Simulation summary

non-crystalline InGaZnO4 formed by cooling at 270 kelvin per picosecond, O atom (neighbours Zn at 2.00 Å (which has 4 O), In at 2.10 Å (6 O), In at 2.22 Å (6 O), In at 2.22 Å (6 O)), quenched, defect-free, sample ID 6, 1 eV broadening applied, energy calibrant: measured ZnO peak
functional: LAK with a full core hole on r²SCAN geometries
remark: not checked against measurements; a learned potential made the glass
absolute height of the 1st of 2 peaks in the oxygen K-edge absorption spectrum: 1.35 Mb
peak absorption cross section at the oxygen K edge (2nd peak out of 2): 0.78 Mb

amorphous In-Ga-O with In:Ga = 1:2, O atom (neighbours Ga at 1.82 Å (which has 4 O), Ga at 1.84 Å (4 O); 3.78 Å from the defect) at an O vacancy (charge 0; the missing O was bonded to 2 In and 1 Ga; nearest metals In at 1.6 Å, Ga at 1.8 Å, In at 2.7 Å, Ga at 3.0 Å and Ga at 3.3 Å), 1 eV smearing, energy calibration from the experimental ZnO peak position
functional: r²SCAN with a full core hole
remark: not checked against measurements; a learned potential made the glass
absolute height of the 1st of 3 peaks in the oxygen K-edge absorption spectrum: 0.94 Mb
peak absorption cross section at the oxygen K edge (2nd peak out of 3): 0.96 Mb
photoabsorption cross-section σ at the 3rd of 3 O K-edge peaks: 0.35 Mb

amorphous Ga-Zn-O with Ga:Zn = 1:1, O atom (neighbours Zn at 1.98 Å (which has 4 O), Zn at 1.98 Å (4 O), Zn at 2.01 Å (4 O), Zn at 2.03 Å (4 O); 2.69 Å from the defect) at an O vacancy (charge +2; the missing O was bonded to 1 Ga and 2 Zn; nearest metals Zn at 1.9 Å, Ga at 2.4 Å, Zn at 2.4 Å, Ga at 2.7 Å and Zn at 2.8 Å), 1 eV smearing, energy calibration from the experimental ZnO peak position
functional: LAK with a full core hole on r²SCAN geometries
remark: not checked against measurements; a learned potential made the glass
absolute height of the 1st of 3 peaks in the oxygen K-edge absorption spectrum: 1.17 Mb
peak absorption cross section at the oxygen K edge (2nd peak out of 3): 0.63 Mb
photoabsorption cross-section σ at the 3rd of 3 O K-edge peaks: 0.47 Mb

amorphous InGaZnO_x (In/Ga/Zn molar ratio 10/1/1), O atom (neighbours Zn at 1.91 Å (which has 4 O), In at 2.11 Å (6 O), In at 2.14 Å (6 O)), quenched, defect-free, sample ID 6, 1 eV broadening applied, energy calibrant: measured ZnO peak
functional: r²SCAN with half a core hole
remark: not checked against measurements; a learned potential made the glass
absolute height of the 1st of 3 peaks in the oxygen K-edge absorption spectrum: 0.87 Mb
peak absorption cross section at the oxygen K edge (2nd peak out of 3): 1.02 Mb
photoabsorption cross-section σ at the 3rd of 3 O K-edge peaks: 0.40 Mb

amorphous Ga-Zn-O with Ga:Zn = 2:1, O atom (neighbours Ga at 1.85 Å (which has 4 O), Ga at 1.91 Å (4 O), Zn at 2.07 Å (4 O), Zn at 2.36 Å (5 O)), quenched, defect-free, sample ID 3, 1 eV broadening applied, energy calibrant: measured ZnO peak
functional: LAK with a full core hole on r²SCAN geometries
remark: not checked against measurements; a learned potential made the glass
absolute height of the 1st of 3 peaks in the oxygen K-edge absorption spectrum: 1.40 Mb
peak absorption cross section at the oxygen K edge (2nd peak out of 3): 0.73 Mb
photoabsorption cross-section σ at the 3rd of 3 O K-edge peaks: 0.43 Mb

amorphous Ga2O3 (a-Ga2O3), O atom (neighbours Ga at 1.83 Å (which has 4 O), Ga at 1.93 Å (5 O), Ga at 1.97 Å (4 O); 3.03 Å from the defect) at an O vacancy (charge 0; the missing O was bonded to 3 Ga; nearest metals Ga at 1.4 Å, Ga at 1.7 Å, Ga at 2.3 Å, Ga at 3.3 Å and Ga at 3.4 Å), 1 eV smearing, energy calibration from the experimental ZnO peak position
functional: r²SCAN with a full core hole
remark: not checked against measurements; a learned potential made the glass; includes a lasting rearrangement of the glass
absolute height of the 1st of 2 peaks in the oxygen K-edge absorption spectrum: 1.03 Mb
peak absorption cross section at the oxygen K edge (2nd peak out of 2): 1.14 Mb

amorphous InGaZnO_x (In/Ga/Zn molar ratio 2/1/2), O atom (neighbours Ga at 1.90 Å (which has 4 O), Zn at 1.96 Å (4 O), Zn at 2.02 Å (4 O), In at 2.42 Å (5 O)), quenched, defect-free, sample ID 7, 1 eV broadening applied, energy calibrant: measured ZnO peak
functional: LAK with a full core hole on r²SCAN geometries
remark: not checked against measurements; a learned potential made the glass
absolute height of the 1st of 4 peaks in the oxygen K-edge absorption spectrum: 0.98 Mb
peak absorption cross section at the oxygen K edge (2nd peak out of 4): 0.99 Mb
photoabsorption cross-section σ at the 3rd of 4 O K-edge peaks: 0.37 Mb
O K-edge NEXAFS peak height (absolute cross section, 4th of 4 peaks): 0.44 Mb

amorphous In2O3 (a-In2O3), O atom (neighbours In at 2.17 Å (which has 5 O), In at 2.18 Å (6 O), In at 2.25 Å (6 O), In at 2.31 Å (7 O)), quenched, defect-free, sample ID 6, 1 eV broadening applied, energy calibrant: measured ZnO peak
functional: r²SCAN with half a core hole
remark: not checked against measurements; a learned potential made the glass
absolute height of the 1st of 3 peaks in the oxygen K-edge absorption spectrum: 1.26 Mb
peak absorption cross section at the oxygen K edge (2nd peak out of 3): 0.98 Mb
photoabsorption cross-section σ at the 3rd of 3 O K-edge peaks: 0.45 Mb

amorphous In-Ga-Zn oxide (In:Ga:Zn = 1:4:1), O atom (neighbours Ga at 1.87 Å (which has 4 O), Ga at 1.92 Å (4 O), Ga at 2.12 Å (5 O); 3.95 Å from the defect) at an O vacancy (charge +2; the missing O was bonded to 1 In and 2 Ga; nearest metals Ga at 2.4 Å, In at 2.5 Å, Ga at 2.9 Å, Ga at 2.9 Å and Ga at 3.3 Å), 1 eV broadening, energy scale calibrated to ZnO's measured peak
functional: r²SCAN with half a core hole
remark: not checked against measurements; a learned potential made the glass
absolute height of the 1st of 3 peaks in the oxygen K-edge absorption spectrum: 1.13 Mb
peak absorption cross section at the oxygen K edge (2nd peak out of 3): 0.88 Mb
photoabsorption cross-section σ at the 3rd of 3 O K-edge peaks: 0.93 Mb

amorphous In-Ga oxide (In:Ga = 1:5), O atom (neighbours Ga at 1.84 Å (which has 4 O), In at 2.13 Å (5 O), In at 2.18 Å (6 O); 2.51 Å from the defect) at an O vacancy (charge 0; the missing O was bonded to 1 In and 2 Ga; nearest metals Ga at 1.5 Å, Ga at 1.7 Å, In at 2.2 Å, Ga at 3.5 Å and Ga at 3.6 Å), 1 eV broadening, energy scale calibrated to ZnO's measured peak
functional: r²SCAN with a full core hole
remark: not checked against measurements; a learned potential made the glass
absolute height of the 1st of 3 peaks in the oxygen K-edge absorption spectrum: 1.35 Mb
peak absorption cross section at the oxygen K edge (2nd peak out of 3): 0.79 Mb
photoabsorption cross-section σ at the 3rd of 3 O K-edge peaks: 0.70 Mb

amorphous In-Zn-O with In:Zn = 2:1, O atom (neighbours In at 2.11 Å (which has 5 O), In at 2.17 Å (6 O), In at 2.26 Å (5 O), Zn at 2.27 Å (5 O)), quenched, defect-free, sample ID 5, 1 eV broadening applied, energy calibrant: measured ZnO peak
functional: r²SCAN with half a core hole
remark: not checked against measurements; a learned potential made the glass
absolute height of the 1st of 2 peaks in the oxygen K-edge absorption spectrum: 0.98 Mb
peak absorption cross section at the oxygen K edge (2nd peak out of 2): 1.08 Mb

amorphous In-Ga-Zn oxide (In:Ga:Zn = 2:3:1), O atom (neighbours Ga at 1.88 Å (which has 5 O), Ga at 1.89 Å (4 O), In at 2.09 Å (6 O), Zn at 2.27 Å (5 O)), defect-free, quenched sample 8, 1 eV broadening, energy scale calibrated to ZnO's measured peak
functional: r²SCAN with a full core hole
remark: not checked against measurements; a learned potential made the glass
absolute height of the 1st of 3 peaks in the oxygen K-edge absorption spectrum: 1.03 Mb
peak absorption cross section at the oxygen K edge (2nd peak out of 3): 0.97 Mb
photoabsorption cross-section σ at the 3rd of 3 O K-edge peaks: 0.43 Mb

amorphous In-Ga-Zn oxide (In:Ga:Zn = 1:3:2), O atom (neighbours Ga at 1.81 Å (which has 4 O), Ga at 1.82 Å (4 O)), defect-free, quenched sample 5, 1 eV broadening, energy scale calibrated to ZnO's measured peak
functional: r²SCAN with half a core hole
remark: not checked against measurements; a learned potential made the glass
absolute height of the 1st of 3 peaks in the oxygen K-edge absorption spectrum: 1.17 Mb
peak absorption cross section at the oxygen K edge (2nd peak out of 3): 0.52 Mb
photoabsorption cross-section σ at the 3rd of 3 O K-edge peaks: 0.46 Mb

amorphous In-Ga-Zn oxide (In:Ga:Zn = 5:1:3), O atom (neighbours Zn at 2.03 Å (which has 5 O), Zn at 2.06 Å (5 O), In at 2.08 Å (5 O), In at 2.32 Å (5 O)), defect-free, quenched sample 6, 1 eV broadening, energy scale calibrated to ZnO's measured peak
functional: r²SCAN with a full core hole
remark: not checked against measurements; a learned potential made the glass
absolute height of the 1st of 5 peaks in the oxygen K-edge absorption spectrum: 0.95 Mb
peak absorption cross section at the oxygen K edge (2nd peak out of 5): 0.71 Mb
photoabsorption cross-section σ at the 3rd of 5 O K-edge peaks: 0.68 Mb
O K-edge NEXAFS peak height (absolute cross section, 4th of 5 peaks): 0.44 Mb
O K-edge NEXAFS peak height (absolute cross section, 5th of 5 peaks): 0.45 Mb

amorphous In-Ga-O with In:Ga = 1:1, O atom (neighbours Ga at 1.80 Å (which has 4 O), In at 2.05 Å (5 O), In at 2.21 Å (6 O)), quenched, defect-free, sample ID 8, 1 eV broadening applied, energy calibrant: measured ZnO peak
functional: LAK with a full core hole on r²SCAN geometries
remark: not checked against measurements; a learned potential made the glass
absolute height of the 1st of 3 peaks in the oxygen K-edge absorption spectrum: 0.89 Mb
peak absorption cross section at the oxygen K edge (2nd peak out of 3): 0.92 Mb
photoabsorption cross-section σ at the 3rd of 3 O K-edge peaks: 0.65 Mb

amorphous Ga-Zn oxide (Ga:Zn = 5:1), O atom (neighbours Ga at 1.86 Å (which has 4 O), Ga at 1.87 Å (5 O), Ga at 1.87 Å (5 O)), defect-free, quenched sample 1, 1 eV broadening, energy scale calibrated to ZnO's measured peak
functional: r²SCAN with half a core hole
remark: not checked against measurements; a learned potential made the glass
absolute height of the 1st of 2 peaks in the oxygen K-edge absorption spectrum: 1.53 Mb
peak absorption cross section at the oxygen K edge (2nd peak out of 2): 0.49 Mb

amorphous In-Zn-O with In:Zn = 1:5, O atom (neighbours Zn at 1.89 Å (which has 3 O), Zn at 1.94 Å (3 O), Zn at 1.99 Å (4 O), In at 2.23 Å (6 O); 3.45 Å from the defect) at an O vacancy (charge +2; the missing O was bonded to 4 Zn; nearest metals Zn at 2.1 Å, Zn at 2.5 Å, Zn at 2.6 Å, Zn at 2.7 Å and Zn at 3.7 Å), 1 eV smearing, energy calibration from the experimental ZnO peak position
functional: r²SCAN with a full core hole
remark: not checked against measurements; a learned potential made the glass; includes a lasting rearrangement of the glass
absolute height of the 1st of 3 peaks in the oxygen K-edge absorption spectrum: 0.95 Mb
peak absorption cross section at the oxygen K edge (2nd peak out of 3): 0.96 Mb
photoabsorption cross-section σ at the 3rd of 3 O K-edge peaks: 0.55 Mb

amorphous InGaZnO_x (In/Ga/Zn molar ratio 5/1/6), O atom (neighbours Ga at 1.85 Å (which has 4 O), Zn at 1.94 Å (4 O), In at 2.14 Å (6 O)), quenched, defect-free, sample ID 7, 1 eV broadening applied, energy calibrant: measured ZnO peak
functional: r²SCAN with a full core hole
remark: not checked against measurements; a learned potential made the glass
absolute height of the 1st of 2 peaks in the oxygen K-edge absorption spectrum: 1.12 Mb
peak absorption cross section at the oxygen K edge (2nd peak out of 2): 0.93 Mb

amorphous InGaZnO_x (In/Ga/Zn molar ratio 4/1/1), O atom (neighbours Zn at 1.91 Å (which has 4 O), In at 2.07 Å (5 O), In at 2.15 Å (4 O); 3.46 Å from the defect) at an O vacancy (charge 0; the missing O was bonded to 3 In and 1 Zn; nearest metals In at 1.9 Å, In at 2.2 Å, Zn at 2.5 Å, In at 2.6 Å and Ga at 3.2 Å), 1 eV smearing, energy calibration from the experimental ZnO peak position
functional: LAK with a full core hole on r²SCAN geometries
remark: not checked against measurements; a learned potential made the glass
absolute height of the 1st of 3 peaks in the oxygen K-edge absorption spectrum: 0.94 Mb
peak absorption cross section at the oxygen K edge (2nd peak out of 3): 0.81 Mb
photoabsorption cross-section σ at the 3rd of 3 O K-edge peaks: 0.49 Mb

amorphous In-Zn oxide (In:Zn = 1:3), O atom (neighbours Zn at 1.96 Å (which has 4 O), In at 2.08 Å (5 O), In at 2.15 Å (6 O), Zn at 2.26 Å (4 O)), defect-free, quenched sample 5, 1 eV broadening, energy scale calibrated to ZnO's measured peak
functional: r²SCAN with a full core hole
remark: not checked against measurements; a learned potential made the glass
absolute height of the 1st of 3 peaks in the oxygen K-edge absorption spectrum: 1.07 Mb
peak absorption cross section at the oxygen K edge (2nd peak out of 3): 0.72 Mb
photoabsorption cross-section σ at the 3rd of 3 O K-edge peaks: 0.61 Mb

amorphous In-Zn oxide (In:Zn = 5:1), O atom (neighbours In at 2.03 Å (which has 5 O), In at 2.06 Å (5 O), In at 2.12 Å (5 O)), defect-free, quenched sample 5, 1 eV broadening, energy scale calibrated to ZnO's measured peak
functional: r²SCAN with a full core hole
remark: not checked against measurements; a learned potential made the glass
absolute height of the 1st of 2 peaks in the oxygen K-edge absorption spectrum: 1.06 Mb
peak absorption cross section at the oxygen K edge (2nd peak out of 2): 0.76 Mb

amorphous InGaZnO_x (In/Ga/Zn molar ratio 1/3/6), O atom (of a hydroxyl; neighbours Zn at 1.98 Å (which has 4 O), Zn at 2.15 Å (5 O), In at 2.33 Å (6 O); H at 0.983 Å; 0.98 Å from the defect) at interstitial H (charge +1; as a hydroxyl; nearest metals Zn at 2.4 Å, Zn at 2.4 Å, Zn at 2.5 Å, In at 2.8 Å and Ga at 2.8 Å), 1 eV smearing, energy calibration from the experimental ZnO peak position
functional: LAK with a full core hole on r²SCAN geometries
remark: not checked against measurements; a learned potential made the glass; includes a lasting rearrangement of the glass
absolute height of the 1st of 2 peaks in the oxygen K-edge absorption spectrum: 1.25 Mb
peak absorption cross section at the oxygen K edge (2nd peak out of 2): 1.36 Mb

amorphous Ga-Zn-O with Ga:Zn = 1:2, O atom (of a hydroxyl; neighbours Zn at 2.03 Å (which has 4 O), Zn at 2.12 Å (4 O), Zn at 2.13 Å (4 O); H at 0.972 Å; 0.97 Å from the defect) at interstitial H (charge +1; as a hydroxyl; nearest metals Zn at 2.5 Å, Zn at 2.5 Å, Zn at 2.5 Å, Zn at 2.9 Å and Ga at 2.9 Å), 1 eV smearing, energy calibration from the experimental ZnO peak position
functional: r²SCAN with half a core hole
remark: not checked against measurements; a learned potential made the glass
absolute height of the 1st of 2 peaks in the oxygen K-edge absorption spectrum: 1.46 Mb
peak absorption cross section at the oxygen K edge (2nd peak out of 2): 0.57 Mb

amorphous In-Ga-O with In:Ga = 2:1, O atom (neighbours Ga at 1.79 Å (which has 4 O), In at 2.04 Å (5 O), In at 2.27 Å (4 O); 3.27 Å from the defect) at an O vacancy (charge 0; the missing O was bonded to 2 In and 1 Ga; nearest metals In at 1.7 Å, In at 1.9 Å, Ga at 2.0 Å, In at 3.6 Å and In at 3.8 Å), 1 eV smearing, energy calibration from the experimental ZnO peak position
functional: r²SCAN with a full core hole
remark: not checked against measurements; a learned potential made the glass
absolute height of the 1st of 4 peaks in the oxygen K-edge absorption spectrum: 0.84 Mb
peak absorption cross section at the oxygen K edge (2nd peak out of 4): 0.88 Mb
photoabsorption cross-section σ at the 3rd of 4 O K-edge peaks: 0.73 Mb
O K-edge NEXAFS peak height (absolute cross section, 4th of 4 peaks): 0.39 Mb